Calculated properties

We ran DFT (r2SCAN) on the (0001) surface of Tb2O3 (space group P-3m1) (11.5 Å film) (remark: doubtful: the cell isn't fully relaxed) and found that its density of states within about 0.2 eV of the Fermi energy is 2.439 states/eV per atom, its spin polarization ratio near the Fermi energy is -26.95 % and its largest local spin magnetic moment μ_spin is 5.948 μ_B.

When Cu7Al3 (space group C2/m) is calculated with PET-OMat-S (machine-learned potential), the V/N is 12.6 Å³ per atom.

When the (1 1 0) surface plane of InNbZr2 (space group No. 123) (7.5 Å film) is calculated with r2SCAN+D3(BJ), the work function is 4.24 eV.

We ran DFT (PBEsol) on BaSr2Zn3O6 (space group C2) and found that its aggregate compressional wave velocity VP is 5.090 km s⁻¹, its transverse wave speed cT in a polycrystalline solid is 2.444 km s⁻¹ and its ΘD (elastic) is 328.4 K.

We ran AM05 on vanadium incorporated on the Sn sublattice in Ruddlesden–Popper Sn2Ba3O7 (1 in 4) (remark: doubtful: it includes the strain energy of another functional's geometry) and found that its substitution energy is -2.47 eV.

We ran DFT (r2SCAN) on a Ti_{Ge} center in alpha-germanium telluride (1 in 16) and found that its total magnetic moment per cell is 2 μ_B.

When CoY2MgC (space group No. 123) is calculated with DFT (PBEsol), the density of states within about 0.4 eV of the Fermi energy is 0.605 states/eV per atom, the Hill shear modulus is 54.88 GPa, the modulus of elasticity (Hill average) is 138.6 GPa, the elastic stiffness coefficient c11 is 191.7 GPa, the elastic stiffness coefficient c12 is 20.56 GPa and the elastic stiffness coefficient c13 is 47.81 GPa.

We ran DFT-LDA on Al6Cu3Sr2 (space group No. 157) and found that its density of states within about 0.4 eV of the Fermi energy is 0.455 states/eV per atom.

We ran DFT (r2SCAN) on the (11-20) surface plane of CaHfO3 (calcium hafnate) (space group No. 148) (11.0 Å film) and found that its calculated direct gap Eg,dir is 4.462 eV.

When a neutral La_{Ir} center (site 3 of 3) in RhIr4La2Ge3 (space group No. 115) (30-atom cell, from the pure elements) is calculated with DFT (r2SCAN), the energy of formation is 1.73 eV.

When a Zr_{Sc} center in Sn3CoIr2Sc3 (space group No. 189) (1 in 9) is calculated with DFT (PBEsol), the density of states within about 0.4 eV of the Fermi energy is 0.566 states/eV per atom, the total magnetic moment per cell is 0.000 μ_B and the largest local spin magnetic moment μ_spin is 0.000 μ_B.

When Hf3Si (space group No. 223) is calculated with DFT (r2SCAN), the density of states within about 0.4 eV of the Fermi energy is 1.018 states/eV per atom.

We ran DFT (PBEsol) on the (1 0 0) surface plane of In5PAs2Sb2 (space group No. 44) (6.6 Å film) and found that its IP is 4.84 eV.

We ran hybrid DFT (HSE06) on Ag substituting for Hg (site 2 of 2) in BeHg3Te4 (space group Amm2) (1 in 12) and found that its substitution energy is 0.66 eV.

When the (1 0 0) surface plane of PtTi2 (space group No. 139) (6.3 Å film) is calculated with hybrid DFT (HSE06), the work function is 3.61 eV.

We ran DFT (r2SCAN) on Bi4Pt2RbCs3 (space group No. 38) and found that its me* is 0.26 m_e.

We ran hybrid DFT (HSE06) on Mn2CuGe2 (space group No. 13) and found that its density of states within about 0.4 eV of the Fermi energy is 0.294 states/eV per atom, its spin polarization ratio near the Fermi energy is -4.39 % and its largest local spin magnetic moment μ_spin is 3.362 μ_B.

We ran DFT (PBEsol) on W5Nb2 (space group No. 166) and found that its density of states within about 0.2 eV of the Fermi energy is 0.412 states/eV per atom.

When a thin (101)-oriented layer of Al6Ta (about 8 Å thick ({771} on the underlying cubic axes), with Cu for the outermost Al) is calculated with DFT (PBEsol), the density of states within about 0.2 eV of the Fermi energy is 0.580 states/eV per atom.

When the (0 0 1) surface plane of PtCo5Mn6 (space group No. 71) (12.1 Å film) is calculated with DFT (PBEsol), the work function is 4.69 eV.

We ran DFT-LDA on the (1 1 0) surface plane of TaCrC2 (space group No. 123) (6.5 Å film) (remark: doubtful: it includes the strain energy of another functional's geometry) and found that its surface energy γ is 1.70 J m⁻².

When a Se_{In} center in thortveitite-type indium disilicate (1 in 6) is calculated with r2SCAN+rVV10, the total magnetic moment per cell is 1 μ_B and the largest local spin magnetic moment μ_spin is 0.352 μ_B.

We ran DFT-LDA on the (1 0 0) surface plane of UAsS (space group No. 129) (5.7 Å film) and found that its magnetic moment is 0.70 μ_B/atom.

When PbSnSe2 (space group Cmmm) is calculated with r2SCAN+rVV10, the V/N is 27.8 Å³ per atom.